With optB88-vdW, we obtain for rhombohedral SnGe2Sb2Se6 in R3m, #160 a formation energy of -0.28 eV per atom. Calculations on CuAlO2 in R3m with SevenNet-0 (machine-learned potential) yield a formation energy of -1.68 eV per atom.